Simulation summary

GaAlP2 [P-4m2], on the lattice of InAlP2 / GGA-PBE (remark: doubtful) / CBM effective mass 0.11 m0
HfS₃, two-dimensional crystal, +1.6% biaxial strain in its plane / r²SCAN / conduction band minimum below the vacuum level 4.69 eV
wurtzite GaN, +4.5% biaxial strain in the (0001) plane / GGA-PBEsol (remark: doubtful) / average in-plane stress (σ_xx + σ_yy)/2 (tensile > 0) 15.88 GPa
LiTiWO5 [Amm2], -1.5% uniaxial strain along [001] / GGA-PBEsol / total energy per atom referenced to zero strain 1.198 meV atom⁻¹ / σ_uniaxial (tensile > 0) -1.752 GPa
Sc2InAlN4 [C2/m], +2.25% shear strain between [010] and [100] / GGA-PBE / calculated VBM–CBM gap 1.59 eV
MoWO₆ [P4/mmm, no. 123] / GGA-PBEsol (remark: doubtful: the gap is so narrow that the bands may be inverted) / reciprocal of the direction-averaged inverse hole effective mass 1.869 m0
GeF₂ [P2₁2₁2₁, no. 19], +1% biaxial strain in the (100) plane / rev-vdW-DF2 / CBM effective mass 1.18 m0
CdAu2Sn [F-43m] / GGA-PBE / electronic DOS in a window of about ±0.2 eV centered on the Fermi energy 0.359 states/eV per atom / Fermi velocity averaged over the Fermi surface 11.53 10⁵ m/s
Cs₂HfTiBr₆ [P-3m1, no. 164] / RPBE / calculated VBM–CBM gap 0.00 eV
YScAl₂N₄ [Pmm2, no. 25] / DFT-LDA / CBM effective mass 0.33 m0
Cs₂BiAsO₄ [C2, no. 5] / r²SCAN / reciprocal of the direction-averaged inverse hole effective mass 3.457 m0
SnGeS₂Se₂, two-dimensional crystal / HSE / calculated lowest direct bandgap 1.125 eV
VB [Fm-3m, no. 225] / GGA-PBEsol / total density of states (TDOS) at E_F 0.266 states/eV per atom / Fermi velocity averaged over the Fermi surface 4.290 10⁵ m/s / Hill shear modulus 151.1 GPa / polycrystalline Young's modulus (Hill) 376.9 GPa / elastic stiffness constant C11 591.1 GPa / elastic stiffness constant C12 76.89 GPa
TaNb₂WRu₂ [P4mm, no. 99], +1.5% biaxial strain in the (110) plane, other dimensions held / GGA-PBEsol / electronic DOS in a window of about ±0.2 eV centered on the Fermi energy 0.860 states/eV per atom / total energy per atom referenced to zero strain 11.68 meV atom⁻¹ / average in-plane stress (σ_xx + σ_yy)/2 (tensile > 0) 8.061 GPa
RbKNb₂O₆ [P4/mmm, no. 123], -1.6% uniaxial strain along [001] / r²SCAN / V/N 12.8 Å^3/atom
SiC₇ [P-43m, no. 215] / revPBE / CBM effective mass 0.41 m0
hexagonal K₃Sb / optB88-vdW / lowest Γ-point phonon frequency excluding acoustic modes (imaginary reported as negative) 37.44 cm-1
TaWMoP₃ [P3m1, no. 156], +1.5% uniaxial strain along [0001] / revPBE (remark: doubtful: the k-mesh, or the interpolation on it, may be too coarse) / electronic DOS in a window of about ±0.2 eV centered on the Fermi energy 0.429 states/eV per atom
Zr3Si3N8 [C2] / MACE-MPA-0 (machine-learned potential) / lowest Γ-point phonon frequency excluding acoustic modes (imaginary reported as negative) 98.35 cm-1
Rh3Se8 [R-3] / MACE-MPA-0 (machine-learned potential) / enthalpy of formation -0.40 eV per atom
CuBiOTe [P4/nmm], -3% uniaxial strain along [001] / PET-OMAD-S (machine-learned potential) / V/N 18.8 Å^3/atom
AlCd₂InO₅ [P6₃/mmc, no. 194] / GGA-PBEsol / lowest Γ-point phonon frequency excluding acoustic modes (imaginary reported as negative) -55.16 cm-1
InGaAl₄N₆ [P3m1, no. 156] / PBE0@PBE / calculated lowest direct bandgap 3.283 eV
In₄Al₂P₃Sb₃ [Cm, no. 8] / PET-OMat-S (machine-learned potential) / V/N 28.9 Å^3/atom